{"formula": "a-Ta₂O₅ slab with 4.7 surface OH per nm²", "case": "reaction O-H* + MoO2(acac)2 → O-MoO2(acac)* + Hacac (MoO2(acac)2 = bis(acetylacetonato)dioxomolybdenum), slab cell with a surface area of 1.27 nm²", "xc": "ωB97M-V//r2SCAN+rVV10", "remark": "not checked against measurements; one patch of a glass that a learned potential made; the slab has a lower form", "reaction energy from the separated reactants to the adsorbed products [eV]": -2.07, "reaction energy from the separated reactants to the separated products [eV]": -0.86, "ΔE_rxn (separated reactants → separated products, surface annealed) [eV]": -1.24, "product desorption energy [eV]": 1.21}
{"formula": "C15 MgCu₂", "xc": "LAK", "remark": "not checked against measurements", "ρ₀ × λ, isotropic constant electron mean free path [×10⁻¹⁶ Ω m²]": 7.81}
{"formula": "CH₃C(CH)O on N/Ti-terminated TiN(100)", "xc": "optB88-vdW//rev-vdW-DF2", "remark": "the same calculation in rev-vdW-DF2 missed its lab check", "ΔE_f (vs. CH₄(g), H₂O(g), H₂(g)) [eV]": 2.29}
{"formula": "fluorinated β-Ga2O3(010), with 11.6 F per nm²", "case": "reaction Ga* + 3 F* + 3 SiH4(g) → Ga vacancy + GaH3(g) + 3 SiH3F(g) at a top Ga atom (originally bonded to 3 F and 2 O), 1.37 nm² cell", "xc": "ωB97M-V//r2SCAN+rVV10", "remark": "r2SCAN+rVV10 missed its lab check on which materials etch; the surface is metastable, as it has a lower form", "overall reaction energy, normalised to the number of atoms removed [eV]": 3.24}
{"formula": "gas-phase reaction Zr(SiH3)Cl3 → ZrCl3 + SiH3", "xc": "a collision-limit estimate on ωB97M-V//PBE0-D3(BJ)", "remark": "not checked against measurements", "upper limit of log10 k∞ (k∞ in s⁻¹) at 200 °C": -7.1, "upper limit of log10 k∞ (k∞ in s⁻¹) at 300 °C": -2.8, "upper limit of log10 k∞ (k∞ in s⁻¹) at 400 °C": 0.3}
{"formula": "bare Mo(110) versus 4H-SiC(0001), with one H on each top Si atom", "case": "initial uptake of MoO2Cl2 after the inhibitor (dimethylamino)trimethylsilane (100 Pa; a full layer wherever it stays), p_precursor = 10 Pa", "xc": "transition-state theory on rev-vdW-DF2//r2SCAN+rVV10 (no better than guessing on published processes)", "remark": "this method missed its lab check on sticking probabilities; first steps on ideal surfaces, not a film's selectivity; this approach missed its lab check on selectivity; uptake on Mo(110) may be too high", "log10 of the uptake rate on Mo(110) over that on H-terminated SiC (250 °C)": 13.7}
{"formula": "gas-phase negative ion formation via e⁻ + MgHCl → MgCl⁻ + H", "xc": "PBE0-D3(BJ)//ωB97X-D3(BJ)", "remark": "not checked against measurements", "thermochemical threshold E_th(0 K) [eV]": 1.25}
{"formula": "neutral Ca atom interacting with a neutral Tl atom in vacuum", "case": "lowest state found, referenced to the free atoms", "xc": "scalar-relativistic Hartree-Fock", "remark": "not checked against measurements", "interatomic potential energy U(r) at r = 0.3 Å [eV]": 9248.9, "interatomic potential energy U(r) at r = 0.35 Å [eV]": 6228.6, "interatomic potential energy U(r) at r = 0.4 Å [eV]": 4302.7, "interatomic potential energy U(r) at r = 0.45 Å [eV]": 3050.4, "interatomic potential energy U(r) at r = 0.5 Å [eV]": 2225.7, "interatomic potential energy U(r) at r = 0.6 Å [eV]": 1265.6}
{"formula": "gaseous LaCl2I", "case": "name: dichloroiodolanthanum", "xc": "ωB97M-V//ωB97X-D3(BJ)", "weight of La-centered 5d orbitals in the relaxed anion's excess-electron orbital [%]": 56, "weight of La-centered 6s orbitals in the relaxed anion's excess-electron orbital [%]": 39, "added-electron orbital character not attributable to occupied free-atom shells (geometry-optimized anion) [%]": 5, "RMS radius of the excess-electron orbital in the relaxed anion [Å]": 2.3}
{"formula": "α-quartz SiO₂", "case": "N(O)-B(Si) complex, charge -1, spin 1/2, about C1 symmetry, nucleus: O with 2 Si at 1.60 to 1.63 Å, 2.73 Å from the atom with the most spin, the lower in isotropic coupling's size of 2 such", "xc": "HSE06", "¹⁷O isotropic hyperfine coupling constant [MHz]": -3.83, "anisotropic ¹⁷O hyperfine coupling constant b (A∥ = a + 2b) [MHz]": -1.08, "C_Q(¹⁷O) [MHz]": -5.52, "quadrupolar asymmetry parameter η_Q": 0.22, "net unpaired spin inside the atomic Voronoi polyhedron [electrons]": 0.005, "l = 1 component of the spin population in the atom's PAW sphere [electrons]": 0.003}
{"formula": "hydroxylated (111) surface of bixbyite In₂O₃ with a bridging OH density of 3.4 nm⁻²", "case": "band of the bend of OH bonded to two In (one mode per cell) at the reacting site before the step O-H* + HfCl4 → O-HfCl3* + HCl, A_cell = 1.8 nm²", "xc": "rev-vdW-DF2", "remark": "such values missed their lab check in r2SCAN+rVV10", "harmonic vibrational frequency [1/cm]": 744}
{"formula": "free-standing (001) slab of polar orthorhombic (Pca21) HfO₂ with 6 cation layers", "case": "polar axis c, 1×2 cell, with 2 × (OH⁻ added on the positive face and H⁺ added on the negative face), doped with 1 Si for Hf per 52 Å² cell, dopants in the middle layers", "xc": "LDA on r2SCAN+rVV10 geometries", "remark": "not checked against measurements", "silicon doping energy ΔE for film + SiO2 (α-cristobalite) → doped film + HfO₂ (monoclinic) [eV per Si]": 1.292}
{"formula": "(Ga, W) co-doped rutile TiO₂ with 2 Ga and 1 W on Ti sites in 8 formula units", "case": "lowest-energy arrangement identified, zero stress, space group C2, ideal rutile cell setting with a ≤ b", "xc": "PBEsol on r2SCAN+rVV10 geometries", "remark": "not checked against measurements", "average a-axis dynamical effective charge of titanium [e]": 5.70, "mean Born effective charge Z*_bb of Ti [e]": 5.70, "average Born effective charge of Ti along the c axis [e]": 6.68, "average a-axis dynamical effective charge of tungsten [e]": 7.56, "mean Born effective charge Z*_bb of W [e]": 7.56, "average Born effective charge of W along the c axis [e]": 9.15}
{"formula": "B4 ZnO", "case": "Vac(O)-Vac(O) complex, charge +1, spin 1/2, about C1 symmetry, nucleus: Zn with 3 O at 1.95 to 1.97 Å, 5.58 Å from the atom with the most spin", "xc": "DD-PBE0 on HSE06 geometries", "remark": "this charge is never the stable one", "quadrupole coupling constant of ⁶⁷Zn [MHz]": 23.0, "net unpaired spin inside the atomic Voronoi polyhedron [electrons]": 0.035}
{"formula": "interstitial molecular N₂ in amorphous In-Ga-Zn-O with In:Ga:Zn of 1:3:2", "case": "electron chemical potential at the CBM, N₂ gas reservoir", "xc": "HISS", "remark": "a learned potential made the glass; not checked against measurements; without dispersion", "formation energy SD over void-adjacent sites (net charge 0) [eV]": 0.33}
{"formula": "clean amorphous InGaZnO₄", "case": "surface Zn atom (bonded to 3 O, and to Cl of the adsorbate; 1.7 Å below the adsorbate-free surface's top heavy atom) beside reacted SiCl4 (split into Cl3Si (on O and Zn) and Cl (on Ga)), adsorbate coverage of 0.86 per nm²", "xc": "HSE06 ΔSCF on r2SCAN+rVV10 geometries", "remark": "its lab check passed, but had no case like this; one small patch, and a learned potential made the glass; other products may be lower", "Zn 2p3/2 core-level shift with respect to the substrate line [eV]": 0.49}
{"formula": "CH₂CNCH₂ adsorbed on the Cu(111) surface", "xc": "rev-vdW-DF2", "remark": "this method missed its lab check", "ΔE_f (vs. CH₄(g), NH₃(g), H₂(g)) [eV]": 4.81}
{"formula": "polar o-ZrO₂ with 6.25% of the cations replaced by Mg and 3.12% of the O sites left vacant as compensation", "case": "ε_biax = 0%, (111) film, one Zr₃₀Mg₂O₆₂ SQS, monodomain, axes: 1 long, 3 along P (P = 0 in fluorite)", "xc": "PBEsol", "remark": "not checked against measurements", "elastic modulus C44 [GPa]": 62, "elastic modulus C55 [GPa]": 65, "elastic modulus C66 [GPa]": 88}
{"formula": "c-BN", "case": "Na(B), defect density 1e20 cm-3, +1 charge state, 3 unpaired spins, electron-phonon scattering not included", "xc": "r2SCAN + T-matrix and Boltzmann transport", "remark": "this method missed its lab check on dopants that give free carriers; the defect's scattering is probably a little low; leaves out scattering by the defect's spin or reorientation", "mean phonon-defect scattering rate τ⁻¹ at a frequency of 3 THz [ns⁻¹]": 2.4, "mean phonon-defect scattering rate τ⁻¹ at a frequency of 4 THz [ns⁻¹]": 18, "mean phonon-defect scattering rate τ⁻¹ at a frequency of 6 THz [ns⁻¹]": 470, "mean phonon-defect scattering rate τ⁻¹ at a frequency of 8 THz [ns⁻¹]": 55, "mean phonon-defect scattering rate τ⁻¹ at a frequency of 12 THz [ns⁻¹]": 77, "mean phonon-defect scattering rate τ⁻¹ at a frequency of 16 THz [ns⁻¹]": 130}
{"formula": "c-Si", "case": "Cu(Si), charge +1, spin 1, about C3v symmetry, nucleus: Si with 4 Si at 2.35 to 2.36 Å, 3.85 Å from the atom with the most spin, mean of 6 alike", "xc": "r2SCAN on HSE06 geometries", "remark": "the ground state is unsure", "net unpaired spin inside the atomic Voronoi polyhedron [electrons]": 0.034}
{"formula": "Al self-diffusion along the Σ11 (332)[1-10] symmetric tilt grain boundary in fcc Al", "xc": "r2SCAN", "remark": "this method missed its lab check", "activation energy for Al vacancy migration along [1-10] [eV]": 0.41, "activation energy for Al vacancy migration along [11-3] [eV]": 0.72, "Al self-interstitial migration energy along [1-10] [eV]": 0.50}
{"formula": "TiSi", "sg": "Pnma", "case": "P on Si's site", "xc": "RPBE + defect scattering theory", "remark": "not checked against measurements; only the initial slope, as a whole at.% may add far less; may not be converged with the cell's size", "isotropic average of the dilute-limit defect resistivity per at.% [μΩ cm per at.%]": 4.18}
{"formula": "the gas-phase reaction TaCl4(OMe) → TaHCl4 + HCHO", "xc": "transition-state theory on CCSD(T)//PBE0-D3(BJ)", "remark": "not checked against measurements; the saddle lies below the separated products", "base-10 logarithm of the high-pressure limiting rate constant (in s⁻¹) at 200 °C": -11.6, "base-10 logarithm of the high-pressure limiting rate constant (in s⁻¹) at 300 °C": -7.2, "base-10 logarithm of the high-pressure limiting rate constant (in s⁻¹) at 400 °C": -4.1}
{"formula": "8-formula-unit SrTiO₃ perovskite supercell with 1 C substituted for Ti", "case": "stress-free, space group P1, pseudocubic axes a ≤ b ≤ c", "xc": "PBEsol", "remark": "not checked against measurements; the cell is polar, so this may be a frozen ferroelectric's response; omits the quantum motion that keeps real SrTiO3 non-polar; includes local shifts around the defects", "ionic polarization calculated from formal charges [μC/cm²]": 34.0}